Ag2 As1 Ba2 P1 in P-6m2, No. 187; PET-MAD-S 1.6 (machine-learned potential); G_VRH: 34.34 GPa; aggregate Young's modulus Y (VRH): 84.59 GPa; elastic tensor component C11: 112.4 GPa; elastic tensor component C12: 33.81 GPa; elastic tensor component C13: 27.02 GPa; elastic tensor component C33: 80.24 GPa
barium cadmium telluride BaCdTe2 in I-4m2, No. 119; SevenNet-l3i5 (machine-learned potential); G_VRH: 10.24 GPa; aggregate Young's modulus Y (VRH): 27.62 GPa; elastic tensor component C11: 55.06 GPa; elastic tensor component C12: 12.47 GPa; elastic tensor component C13: 20.57 GPa; elastic tensor component C33: 58.45 GPa
SrAl2As2 in P63/mmc; PBEsol; G_VRH: 38.59 GPa; aggregate Young's modulus Y (VRH): 95.13 GPa; elastic tensor component C11: 113.4 GPa; elastic tensor component C12: 33.66 GPa; elastic tensor component C13: 32.26 GPa; elastic tensor component C33: 110.7 GPa
LiTaRuGe in F-43m; PET-OMat-S (machine-learned potential); G_VRH: 84.20 GPa; aggregate Young's modulus Y (VRH): 217.1 GPa; elastic tensor component C11: 239.0 GPa; elastic tensor component C12: 138.1 GPa; elastic tensor component C44: 118.7 GPa; Poisson's ratio (Voigt–Reuss–Hill average): 0.289
intermetallic HfAuIn in F-43m, No. 216; PBEsol; G_VRH: 58.11 GPa; aggregate Young's modulus Y (VRH): 151.1 GPa; elastic tensor component C11: 186.1 GPa; elastic tensor component C12: 96.15 GPa; elastic tensor component C44: 68.97 GPa
lanthanum platinum selenide La2PtSe in P4/mmm, No. 123; MACE-MPA-0 (machine-learned potential); G_VRH: 24.58 GPa; aggregate Young's modulus Y (VRH): 65.53 GPa; elastic tensor component C11: 96.11 GPa; elastic tensor component C12: 64.21 GPa; elastic tensor component C13: 40.23 GPa; elastic tensor component C33: 107.8 GPa
magnesium cadmium mercury oxide MgCd2HgO4 in R3m, No. 160; PET-OMat-S (machine-learned potential); G_VRH: 20.66 GPa; aggregate Young's modulus Y (VRH): 57.55 GPa; elastic tensor component C11: 115.7 GPa; elastic tensor component C12: 67.03 GPa; elastic tensor component C13: 70.85 GPa; elastic tensor component C33: 170.1 GPa
gadolinium silver telluride GdAgTe2 in P-42_1m, No. 113; MACE-MPA-0+D3(BJ) (machine-learned potential); G_VRH: 23.71 GPa; aggregate Young's modulus Y (VRH): 60.02 GPa; elastic tensor component C11: 65.07 GPa; elastic tensor component C12: 29.62 GPa; elastic tensor component C13: 33.18 GPa; elastic tensor component C33: 62.31 GPa
Cd2 Mg1 Se2 Te2 Zn1 in Cm, No. 8; MACE-MPA-0 (machine-learned potential); G_VRH: 15.46 GPa; aggregate Young's modulus Y (VRH): 41.15 GPa; highest Γ-point phonon frequency of the simulation cell: 267.7 cm-1; mixing enthalpy with respect to Cm MgZnCd2Te4 and Cm MgZnCd2Se4: 25.19 meV per atom; Poisson's ratio (Voigt–Reuss–Hill average): 0.331; isotropic aggregate VP: 3.539 km s⁻¹
scandium palladium magnesium silicide Sc3Pd2Mg3Si in P-62m, No. 189; PET-OMAD-S (machine-learned potential) (remark: doubtful: it relaxed to a cell whose proportions differ from the given one's by over 8%); G_VRH: 27.21 GPa; aggregate Young's modulus Y (VRH): 73.28 GPa; elastic tensor component C11: 105.8 GPa; elastic tensor component C12: 68.26 GPa; elastic tensor component C13: 67.67 GPa; elastic tensor component C33: 98.77 GPa
francium lutetium telluride FrLuTe2 in P6_3/mmc, No. 194; PET-MAD-S 1.6 (machine-learned potential); G_VRH: 16.78 GPa; aggregate Young's modulus Y (VRH): 41.80 GPa; elastic tensor component C11: 51.16 GPa; elastic tensor component C12: 14.08 GPa; elastic tensor component C13: 16.32 GPa; elastic tensor component C33: 50.83 GPa
intermetallic HfIrAg2 in P4/mmm, No. 123; PET-OMAD-S (machine-learned potential); G_VRH: 57.87 GPa; aggregate Young's modulus Y (VRH): 156.4 GPa; elastic tensor component C11: 251.8 GPa; elastic tensor component C12: 190.9 GPa; elastic tensor component C13: 128.0 GPa; elastic tensor component C33: 208.7 GPa
OsSb2 in Pnnm; r2SCAN; G_VRH: 99.13 GPa; aggregate Young's modulus Y (VRH): 240.9 GPa; Poisson's ratio (Voigt–Reuss–Hill average): 0.215; isotropic aggregate VP: 4.965 km s⁻¹; speed of sound (shear waves, polycrystal): 2.991 km s⁻¹
ordered Ba0.5Sr0.5Cl2 in P4/mmm, No. 123, (1,1) superlattice; LDA; G_VRH: 14.68 GPa; aggregate Young's modulus Y (VRH): 39.54 GPa; Poisson's ratio (Voigt–Reuss–Hill average): 0.347; isotropic aggregate VP: 4.185 km s⁻¹; speed of sound (shear waves, polycrystal): 2.026 km s⁻¹; Debye temperature ΘD from the average sound velocity: 222.2 K
Pd6Pt2Ag in Immm; EAM (force field); G_VRH: 55.79 GPa; aggregate Young's modulus Y (VRH): 152.8 GPa; highest Γ-point phonon frequency of the simulation cell: 190.0 cm-1; mixing enthalpy with respect to I4/mmm Pt8Ag and I4/mmm Pd8Ag: 13.76 meV per atom; Poisson's ratio (Voigt–Reuss–Hill average): 0.370; isotropic aggregate VP: 4.365 km s⁻¹
ordered Mo0.5W0.5O3 in P-1, No. 2; PET-OMat-S (machine-learned potential); G_VRH: 30.83 GPa; aggregate Young's modulus Y (VRH): 73.12 GPa; highest Γ-point phonon frequency of the simulation cell: 982.1 cm-1; mixing enthalpy with respect to P21/c WO3 and P21/c MoO3: 21.84 meV per atom; Poisson's ratio (Voigt–Reuss–Hill average): 0.186; isotropic aggregate VP: 3.792 km s⁻¹
copper mercury aluminum sulfide CuHg2AlS4 in I-4, No. 82; PBEsol; G_VRH: 23.90 GPa; aggregate Young's modulus Y (VRH): 64.66 GPa; elastic tensor component C11: 94.12 GPa; elastic tensor component C12: 64.82 GPa; elastic tensor component C13: 63.38 GPa
Ca1 In2 O1 S3 in Cm, No. 8; SevenNet-l3i5 (machine-learned potential); G_VRH: 24.65 GPa; aggregate Young's modulus Y (VRH): 63.91 GPa; Poisson's ratio (Voigt–Reuss–Hill average): 0.296; isotropic aggregate VP: 4.524 km s⁻¹; speed of sound (shear waves, polycrystal): 2.434 km s⁻¹; Debye temperature ΘD from the average sound velocity: 289.8 K
Al1 As2 Ga4 N3 in P1, No. 1; PET-OMat-S+D3(BJ) (machine-learned potential); G_VRH: 69.87 GPa; aggregate Young's modulus Y (VRH): 174.3 GPa; highest Γ-point phonon frequency of the simulation cell: 610.3 cm-1; mixing enthalpy with respect to I-4 Ga4AlN5 and I-4 Ga4AlAs5: 185.7 meV per atom; Poisson's ratio (Voigt–Reuss–Hill average): 0.247; HV (empirical estimate): 10.55 GPa
magnesium cadmium tin arsenide MgCdSn2As4 in I-4, No. 82; SevenNet-l3i5 (machine-learned potential); G_VRH: 16.64 GPa; aggregate Young's modulus Y (VRH): 44.69 GPa; elastic tensor component C11: 64.20 GPa; elastic tensor component C12: 40.45 GPa; elastic tensor component C13: 38.57 GPa; elastic tensor component C33: 62.48 GPa
Pb4 Se5 Te1 Zn2 in P-3m1, No. 164; MACE-MPA-0 (machine-learned potential); G_VRH: 9.54 GPa; aggregate Young's modulus Y (VRH): 26.86 GPa; elastic tensor component C11: 54.52 GPa; elastic tensor component C12: 47.03 GPa; elastic tensor component C13: 39.42 GPa; elastic tensor component C33: 76.92 GPa
rubidium potassium iodide RbK2I3 in P-3m1, No. 164; SevenNet-l3i5+D3(BJ) (machine-learned potential); G_VRH: 3.24 GPa; aggregate Young's modulus Y (VRH): 8.88 GPa; elastic tensor component C11: 16.69 GPa; elastic tensor component C12: 6.95 GPa; elastic tensor component C13: 11.17 GPa; elastic tensor component C33: 11.86 GPa
In2Al2AsSb3 in P-4m2; PBEsol; G_VRH: 25.28 GPa; aggregate Young's modulus Y (VRH): 65.16 GPa; elastic tensor component C11: 91.50 GPa; elastic tensor component C12: 24.71 GPa; elastic tensor component C13: 39.74 GPa; elastic tensor component C33: 71.62 GPa
Cd2 Hg4 S5 Se1 in Cm, No. 8; PBEsol; G_VRH: 15.66 GPa; aggregate Young's modulus Y (VRH): 43.12 GPa; highest Γ-point phonon frequency of the simulation cell: 285.2 cm-1; mixing enthalpy with respect to Cmc21 CdHg2S3 and Cmc21 CdHg2Se3: 3.871 meV per atom; Poisson's ratio (Voigt–Reuss–Hill average): 0.377; isotropic aggregate VP: 3.409 km s⁻¹
copper titanium bromide Cu2TiBr6 in R-3, No. 148; rVV10; G_VRH: 9.00 GPa; aggregate Young's modulus Y (VRH): 23.75 GPa; elastic tensor component C11: 45.29 GPa; elastic tensor component C12: 23.14 GPa; elastic tensor component C13: 8.48 GPa
Ge1 Si5 in P2/m, No. 10; PET-OMAD-S (machine-learned potential); G_VRH: 48.69 GPa; aggregate Young's modulus Y (VRH): 122.4 GPa; Poisson's ratio (Voigt–Reuss–Hill average): 0.257; HV (empirical estimate): 7.353 GPa; isotropic aggregate VP: 7.182 km s⁻¹; speed of sound (shear waves, polycrystal): 4.106 km s⁻¹
As2 Ba1 O8 Ti1 in P-3, No. 147; PBEsol; G_VRH: 30.16 GPa; aggregate Young's modulus Y (VRH): 72.92 GPa; elastic tensor component C11: 84.66 GPa; elastic tensor component C12: 8.25 GPa; elastic tensor component C13: 30.91 GPa
intermetallic TiZnIn2 in P4/mmm, No. 123; PET-OMat-S (machine-learned potential); G_VRH: 40.21 GPa; aggregate Young's modulus Y (VRH): 103.2 GPa; elastic tensor component C11: 130.5 GPa; elastic tensor component C12: 52.20 GPa; elastic tensor component C13: 54.17 GPa; elastic tensor component C33: 131.5 GPa
intermetallic Ta5Mo3 in Cmmm, No. 65; SevenNet-0 (machine-learned potential); G_VRH: 32.42 GPa; aggregate Young's modulus Y (VRH): 92.63 GPa; Poisson's ratio (Voigt–Reuss–Hill average): 0.428; isotropic aggregate VP: 4.254 km s⁻¹; speed of sound (shear waves, polycrystal): 1.506 km s⁻¹; Debye temperature ΘD from the average sound velocity: 196.9 K
ordered Ga0.5In0.5S in R3m, No. 160; PBEsol; G_VRH: 28.93 GPa; aggregate Young's modulus Y (VRH): 74.40 GPa; elastic tensor component C11: 103.2 GPa; elastic tensor component C12: 43.14 GPa; elastic tensor component C13: 35.07 GPa; elastic tensor component C33: 90.55 GPa
Ga5 N4 Sb1 in Cm, No. 8; MACE-MPA-0 (machine-learned potential); G_VRH: 48.79 GPa; aggregate Young's modulus Y (VRH): 124.0 GPa; Poisson's ratio (Voigt–Reuss–Hill average): 0.271; isotropic aggregate VP: 5.036 km s⁻¹; speed of sound (shear waves, polycrystal): 2.823 km s⁻¹; Debye temperature ΘD from the average sound velocity: 385.6 K
intermetallic ReNi5 in P-62m, No. 189; PET-OMat-S (machine-learned potential); G_VRH: 89.91 GPa; aggregate Young's modulus Y (VRH): 239.1 GPa; elastic tensor component C11: 382.3 GPa; elastic tensor component C12: 185.7 GPa; elastic tensor component C13: 140.5 GPa; elastic tensor component C33: 408.7 GPa